BaThP2O8 (C2/c), Ge substituting for P, 1 in 8 / PBEsol / total spin magnetic moment of the cell: 1 μB / maximum local spin moment: 0.450 μB
Ba$_{3}$Fe$_{2}$InO$_{9}$ (P$\bar{3}$m1, No. 164), Al on the Fe site, 1/4 substitution / HSE06 / total spin magnetic moment of the cell: 9.711 μB / maximum local spin moment: 3.323 μB
KNa$_{2}$AsI$_{6}$ (R3, No. 146), neutral vacant K site, 40-atom supercell / LDA (remark: doubtful) / total spin magnetic moment of the cell: 0.002 μB / maximum local spin moment: 0.000 μB
Gd5Sb3 (P63/mcm), neutral Sb interstitial, 32-atom cell / r²SCAN (remark: doubtful) / total spin magnetic moment of the cell: 154.9 μB